1. ordered In0.5Ga0.5Sn (#123), Tl at the In position, on 1 of 8 sublattice sites: r²SCAN (remark: doubtful: the cells may differ in a second way, such as a distortion that only some of them made, so their differences needn't come from the stated change) substitutional energy 0.6 eV
2. FeNb2S6 (#12): GGA-PBEsol total magnetic moment per atom 0.2 μ_B/atom